Calculated properties

Q: What does DFT-r2SCAN give for TiNbV (space group P4/nmm)?
A: The 3d orbital population per Ti atom (occupied states) is 2.8, the occupied Ti 3d band centre relative to EF is -1.38 eV, the 4d orbital population per Nb atom (occupied states) is 4.4, the occupied Nb 4d band centre relative to EF is -1.66 eV, the 3d orbital population per V atom (occupied states) is 3.9 and the occupied V 3d band centre relative to EF is -1.40 eV.

Q: What does DFT-r2SCAN give for FrRa2Zn2F9 (space group R3m)?
A: The 3d orbital population per Zn atom (occupied states) is 10, the occupied Zn 3d band center relative to the valence band maximum is -2.96 eV, the 2p orbital population per F atom (occupied states) is 5.8 and the occupied F 2p band center relative to the valence band maximum is -1.98 eV.

Task: estimate the DFT-r2SCAN result for Ac3Os2O10 (space group C2/m, monoclinic).
Answer: 6d orbital population per Ac atom (occupied states) 1.0, occupied Ac 6d band centre relative to EF -3.99 eV, 5f orbital population per Ac atom (occupied states) 0.4, occupied Ac 5f band centre relative to EF -3.46 eV, 5d orbital population per Os atom (occupied states) 5.2 and occupied Os 5d band centre relative to EF -5.32 eV

Task: estimate the r²SCAN+rVV10 result for RbFePuS3 (space group P2_1/m, monoclinic).
Answer: 4p orbital population per Rb atom (occupied states) 6.0, occupied Rb 4p band centre relative to EF -11.50 eV, 3d orbital population per Fe atom (occupied states) 6.4, occupied Fe 3d band centre relative to EF -3.52 eV, 6d orbital population per Pu atom (occupied states) 2.1 and 5f orbital population per Pu atom (occupied states) 5.3

Q: What does DFT-r2SCAN give for CuGaTiSe3 (space group Cmcm)?
A: The 4s orbital population per Ga atom (occupied states) is 1.8, the occupied Ga 4s band centre relative to EF is -4.49 eV, the 4p orbital population per Ga atom (occupied states) is 1.1, the 3d orbital population per Cu atom (occupied states) is 9.6, the occupied Cu 3d band centre relative to EF is -3.09 eV and the 3d orbital population per Ti atom (occupied states) is 2.7.

Task: estimate the r²SCAN+rVV10 result for BiInS2 (space group R-3m).
Answer: 5p orbital population per In atom (occupied states) 1.6, 3p orbital population per S atom (occupied states) 4.7 and occupied S 3p band centre relative to EF -3.29 eV

Task: estimate the DFT-r2SCAN result for ScCm2NbO7 (space group Imma, orthorhombic).
Answer: 4d orbital population per Nb atom (occupied states) 2.5, occupied Nb 4d band center relative to the valence band maximum -4.79 eV, 2p orbital population per O atom (occupied states) 4.9 and occupied O 2p band center relative to the valence band maximum -3.05 eV

Q: What does DFT-r2SCAN give for Co3Ge7 (space group Im-3m)?
A: The 3d orbital population per Co atom (occupied states) is 8.0, the occupied Co 3d band centre relative to EF is -2.39 eV, the 4s orbital population per Ge atom (occupied states) is 1.5, the occupied Ge 4s band centre relative to EF is -8.80 eV, the 4p orbital population per Ge atom (occupied states) is 2.6 and the occupied Ge 4p band centre relative to EF is -4.48 eV.